Calculations on rhombohedral Cu2 P5 Y3 Zn2 (R3m, rhombohedral) with HSE06 yield a computed band gap E_g of 0.00 eV. Calculations on LuCuS2 (P63mc) with HSEsol yield a computed band gap E_g of 2.26 eV. Calculations on Ti2TaRu4Si (P4/mmm) with r²SCAN yield a computed band gap E_g of 0.00 eV. Calculations on VRuPt (Imm2) with r²SCAN yield a computed band gap E_g of 0.00 eV. With HSE06, we obtain for monoclinic Rh1 S6 Sn2 Tl1 (C2/m, monoclinic) a computed band gap E_g of 1.71 eV. Calculations on tetragonal Ba1 Mo2 Nd1 O6 (P4/mmm, tetragonal) with PBE (remark: 4f levels left out) yield a computed band gap E_g of 0.00 eV. With DD-RSH-CAM with spin-orbit coupling, we obtain for monoclinic C1 Ca3 N2 Te2 (C2/m, monoclinic) a computed band gap E_g of 3.50 eV. With PBE, we obtain for MnInO3 (P63/mmc) a computed band gap E_g of 0.00 eV. Calculations on tetragonal B1 Li2 N2 Na1 (P42/mnm, tetragonal) with PBE yield a computed band gap E_g of 3.07 eV. Calculations on monoclinic Hg1 Se2 Tl2 (C2/m, monoclinic) with HSE06 yield a computed band gap E_g of 1.14 eV. Calculations on orthorhombic Cu2 I3 Rb1 (Cmcm, orthorhombic) with HSE06 yield a computed band gap E_g of 3.60 eV. Calculations on alpha-quartz SiO2 (P3221) with DD-RSH-CAM yield a computed band gap E_g of 10.85 eV. Experiment gives SiO2 (P3221) a band gap of 8.9 eV (α-quartz). Calculations on rhombohedral I6 Pt1 Sn1 (R3, rhombohedral) with vdW-DF2 yield a computed band gap E_g of 0.55 eV. With r²SCAN, we obtain for tetragonal Al8 Ca1 Re4 (I4/mmm, tetragonal) a computed band gap E_g of 0.00 eV. With r²SCAN, we obtain for rhombohedral Ba3 Er4 O9 (R32, rhombohedral) (remark: 4f levels left out) a computed band gap E_g of 3.87 eV. Calculations on La3InB (Pm-3m) with r²SCAN yield a computed band gap E_g of 0.00 eV. Calculations on trigonal Cl6 Si1 Tl2 (P-3m1, trigonal) with DD-RSH-CAM with spin-orbit coupling yield a computed band gap E_g of 4.77 eV. With HSE06, we obtain for tetragonal Ca1 H1 I1 (P4/nmm, tetragonal) a computed band gap E_g of 4.12 eV. Calculations on monoclinic Cl3 Ir2 Rh1 Te3 (C2/m, monoclinic) with HSE06 yield a computed band gap E_g of 1.78 eV. Calculations on CsPbAsO4 (Pnma) with HSEsol yield a computed band gap E_g of 4.96 eV. With HSE06, we obtain for Ta2NbCl7 (I4/mmm) a computed band gap E_g of 1.21 eV. With r2SCAN+U, we obtain for orthorhombic Mn2 O3 (Pbcn, orthorhombic) a computed band gap E_g of 1.29 eV. When Mn2 O3 (ζ, perovskite, P-1) is measured, the band gap is 0.45 eV (direct). Calculations on rhombohedral F3 Li1 Sn1 (R3m, rhombohedral) with r²SCAN yield a computed band gap E_g of 4.20 eV. Calculations on HgTl2S (R-3m) (no spin) with r2SCAN+rVV10 yield a computed band gap E_g of 0.00 eV.